Simulation summary

[Sn(H3SiO4)2(OH)2(H2O)2](aq), octahedral, singlet, ligand bound by 2 O, protonated at O ×6; ligand, in any protonation state: silicate
functional: ωB97M-V/SMD//B3LYP-D4 with no outer waters
HOMO energy: -10.904 eV
LUMO energy (may be a diffuse state): 0.195 eV
continuum solvation energy: -235.6 kJ/mol
dipole moment: 18.88 D

[Bi(C2H3O2)2(H2O)5]⁺ dissolved in water, distorted dodecahedral, singlet, ligand bound by 3 carboxyl O; ligand, in any protonation state: acetate
functional: ωB97M-V/SMD//B3LYP-D4 with no outer waters
HOMO energy: -10.120 eV
LUMO energy (may be a diffuse state): 0.472 eV
continuum solvation energy: -364.1 kJ/mol
dipole moment (about the center of mass): 14.14 D

[WOCl(OH)3(H2O)]- (solvent: water), distorted octahedral geometry, doublet spin state
functional: ωB97M-V/SMD//B3LYP-D4 with no outer waters
HOMO energy: -7.505 eV
LUMO energy (may be a diffuse state): 0.738 eV
continuum solvation energy: -299.3 kJ/mol
dipole moment (about the center of mass): 7.55 D

aqueous [VF5(OH)]²⁻, octahedral, doublet
functional: ωB97M-V/SMD//B3LYP-D4 with no outer waters
HOMO energy: -9.593 eV
LUMO energy (may be a diffuse state): -0.222 eV
continuum solvation energy: -877.4 kJ/mol
dipole moment (about the center of mass): 2.93 D

[Fe(NO3)(OH)(H2O)4](aq), octahedral, quintet, ligand bound by 1 O; ligand, in any protonation state: nitrate
functional: ωB97M-V/SMD//B3LYP-D4 with no outer waters
HOMO energy: -8.285 eV
LUMO energy (may be a diffuse state): 0.559 eV
continuum solvation energy: -185.1 kJ/mol
dipole moment: 13.80 D

[Sn(C6H4O2)(OH)4]2- (solvent: water), octahedral, singlet, ligand bound by 2 phenolic O; ligand, in any protonation state: catecholate
functional: ωB97M-V/SMD//B3LYP-D4 with no outer waters
HOMO energy: -7.310 eV
LUMO energy (may be a diffuse state): 0.655 eV
continuum solvation energy: -814.4 kJ/mol
dipole moment (about the center of mass): 6.84 D

[Pt(SO4)(OH)(H2O)2]- (solvent: water), square planar, singlet, ligand bound by 1 sulfuryl O; ligand, in any protonation state: sulfate
functional: ωB97M-V/SMD//B3LYP-D4 with no outer waters
HOMO energy: -8.842 eV
LUMO energy (may be a diffuse state): 0.629 eV
continuum solvation energy: -391.8 kJ/mol
dipole moment (about the center of mass): 20.37 D

[Bi(C6H4O2)(OH)(H2O)2](aq), roughly square pyramidal, singlet, ligand bound by 2 phenolic O; ligand, in any protonation state: catecholate
functional: ωB97M-V/SMD//B3LYP-D4 with no outer waters
HOMO energy: -7.607 eV
LUMO energy (may be a diffuse state): 0.772 eV
continuum solvation energy: -161.6 kJ/mol
dipole moment: 13.11 D

[Zn(NO3)3(H2O)3]- (solvent: water), octahedral, singlet, ligand bound by 3 O; ligand, in any protonation state: nitrate
functional: ωB97M-V/SMD//B3LYP-D4 with no outer waters
HOMO energy: -10.305 eV
LUMO energy (may be a diffuse state): 0.597 eV
continuum solvation energy: -241.6 kJ/mol
dipole moment (about the center of mass): 11.33 D

aqueous [Mn(C2H3O2)2(H2O)3], distorted octahedral, sextet, ligand bound by 3 carboxyl O; ligand, in any protonation state: acetate
functional: ωB97M-V/SMD//B3LYP-D4 with no outer waters
HOMO energy: -8.950 eV
LUMO energy (may be a diffuse state): 0.609 eV
continuum solvation energy: -157.5 kJ/mol
dipole moment: 11.60 D

[Cd(C2H3O2)2(H2O)3](aq), distorted octahedral, singlet, ligand bound by 3 carboxyl O; ligand, in any protonation state: acetate
functional: ωB97M-V/SMD//B3LYP-D4 with no outer waters
HOMO energy: -10.089 eV
LUMO energy (may be a diffuse state): 0.573 eV
continuum solvation energy: -118.1 kJ/mol
dipole moment: 6.45 D

[Fe(C2HO4)(H2O)4]⁺ dissolved in water, octahedral, quintet, ligand bound by 2 carboxyl O, protonated at carboxyl O; ligand, in any protonation state: oxalate
functional: ωB97M-V/SMD//B3LYP-D4 with no outer waters
HOMO energy: -8.840 eV
LUMO energy (may be a diffuse state): 0.439 eV
continuum solvation energy: -398.2 kJ/mol
dipole moment (about the center of mass): 17.70 D

[Hf(C2H4NO2)(OH)(H2O)4]2+ cation in aqueous media, pentagonal bipyramidal, singlet, ligand bound by 1 O on N and 1 carbonyl O, protonated at amide N; ligand, in any protonation state: acetohydroxamate
functional: ωB97M-V/SMD//B3LYP-D4 with no outer waters
HOMO energy: -9.601 eV
LUMO energy (may be a diffuse state): 0.400 eV
continuum solvation energy: -897.6 kJ/mol
dipole moment (about the center of mass): 12.48 D

[Mg(H3SiO4)(OH)(H2O)4](aq), octahedral, singlet, ligand bound by 1 O, protonated at O ×3; ligand, in any protonation state: silicate
functional: ωB97M-V/SMD//B3LYP-D4 with no outer waters
HOMO energy: -10.047 eV
LUMO energy (may be a diffuse state): 0.470 eV
continuum solvation energy: -237.3 kJ/mol
dipole moment: 17.40 D